Computed values

AM05 predicts that In2AlP2As (P3m1) (+3% biaxial strain in the (0001) plane, other dimensions held) has an effective mass of electrons of 0.04 mₑ.

PBE predicts that a sheet of SnO (remark: doubtful) has an effective mass of electrons of 0.96 mₑ.

GLLB-SC predicts that monoclinic Ga₃AlO₆ (Cm, No. 8) ((100) plane strained biaxially by +1%) has an effective mass of electrons of 0.32 mₑ.

PBEsol predicts that monoclinic MgNa₂SnSe₄ (C2/m, No. 12) (remark: doubtful: the gap is so narrow that the bands may be inverted) has an effective mass of electrons of 0.09 mₑ.

PBEsol predicts that monoclinic ScSbSeTe₂ (P2₁/m, No. 11) has an effective mass of electrons of 0.80 mₑ.

PBE predicts that MgCdS2 (R-3m) has an effective mass of electrons of 0.29 mₑ.

r2SCAN predicts that HfTiGe2O8 (Cm) (remark: doubtful) has an effective mass of electrons of 3.92 mₑ.

GLLB-SC predicts that orthorhombic CsCu₂I₃ (Cmcm, No. 63) has an effective mass of electrons of 0.33 mₑ.

PBE gives tetragonal Sr₃SnTi₂O₉ (P4/mmm, No. 123) an effective mass of electrons of 0.65 mₑ.

GLLB-SC predicts that Na2HgO2 (I4/mmm) has an effective mass of electrons of 0.75 mₑ.

r2SCAN predicts that tetragonal AlInN₂ (P4̄m2, No. 115) has an effective mass of electrons of 0.17 mₑ.

PBE gives rhombohedral Al₄P₃As (R3m, No. 160) an effective mass of electrons of 0.33 mₑ.

PBE+D3(BJ) predicts that rhombohedral InGaCdO₄ (R3m, No. 160) (+4.5% shear deformation between [11̄00] and [112̄0]) (remark: doubtful: differences from other cells or methods may come from unequal k-meshes, smearings or other settings) has an effective mass of electrons of 0.14 mₑ.

PBE+D4 gives Zn4Se2STe (Pm) (-0.75% biaxial strain in the (010) plane) an effective mass of electrons of 0.12 mₑ.

r2SCAN gives orthorhombic CdZn₄SSe₄ (Imm2, No. 44) (+2.4% shear deformation between [001] and [100]) an effective mass of electrons of 0.13 mₑ.

PBEsol predicts that cubic HfZr₃S₈ (P4̄3m, No. 215) has an effective mass of electrons of 0.36 mₑ.

PBEsol predicts that a 2D sheet of CdBr₂ has an effective mass of electrons of 0.35 mₑ.

r2SCAN gives hexagonal WMoTe₄ (P6̄m2, No. 187) an effective mass of electrons of 0.48 mₑ.

LDA gives O3-NiO₂ an effective mass of electrons of 1.01 mₑ.

PBE predicts that zinc-blende GaN (F4̄3m, No. 216) ((110) plane strained biaxially by +2%) has an effective mass of electrons of 0.14 mₑ. In experiments on unstrained GaN (zincblende, F-43m), the electron mass is 0.15 m_e.

PBEsol gives hexagonal Ag₃ClBr₂ (P6̄m2, No. 187) an effective mass of electrons of 0.18 mₑ.

PBE predicts that Mg4Se3Te (P3m1) has an effective mass of electrons of 0.20 mₑ.

WC gives Ag2VNbO6 (Fm-3m) an effective mass of electrons of 0.27 mₑ.

PBEsol predicts that orthorhombic Cs₂AgTaS₄ (Fddd, No. 70) (remark: doubtful) has an effective mass of electrons of 1.09 mₑ.

r2SCAN gives In5AlP4As2 (Cm) an effective mass of electrons of 0.08 mₑ.

PBE predicts that monoclinic Li₂TaNbO₆ (C2, No. 5) (uniaxial [001] strain of +1%) has an effective mass of electrons of 2.10 mₑ.

PBE+D3(BJ) gives cubic Cs₂NaAlF₆ (Fm3̄m, No. 225) an effective mass of electrons of 0.46 mₑ.

PBE+U gives SrPbHf2O6 (P4/mmm) (remark: doubtful) an effective mass of electrons of 0.83 mₑ.

PBEsol predicts that trigonal YScGa₂O₆ (P3̄m1, No. 164) (biaxially strained by +3% in the (101̄0) plane, cell otherwise fixed) has an effective mass of electrons of 0.33 mₑ.

PBE predicts that CdZrO3 (R3c) (-3% uniaxial strain along [1-100]) has an effective mass of electrons of 0.42 mₑ.

GLLB-SC gives orthorhombic TiMoN₂F₄ (Amm2, No. 38) (remark: doubtful) an effective mass of electrons of 0.85 mₑ.

AM05 predicts that LiYPCl (R3m) has an effective mass of electrons of 0.77 mₑ.